First-principles data

[r²SCAN] silver indium tungstate (AgInW2O8) (C2/c): electron mass (at 21° from the normal to the ab plane) = 1.2 m_e, electron mass (at 6° from [10−1]) = 2.3 m_e, electron mass (along b) = 2.4 m_e
[r²SCAN] LiPa2Pt3 (C2/m): resistivity times mean free path along worst axis = 22.1 ×10⁻¹⁶ Ω m²